Computed values

We ran RPBE ΔSCF on r²SCAN+rVV10 geometries on a surface Ir atom (bonded to O and 9 Ir, and to Zr of the adsorbate; 1.3 Å below the adsorbate-free surface's top heavy atom) beside intact adsorbed Zr(NMe2)4 on Ir(111) with a quarter monolayer of O adsorbed at fcc hollows in a (2×2) pattern (surface coverage 0.98 nm⁻²) (remark: its lab check passed, but had no case like this) and found that its iridium 4f7/2 electron binding energy below the Fermi level after calibration against a single experimental peak is 60.72 eV and its Ir 4f7/2 binding energy shift relative to the substrate peak is -0.09 eV.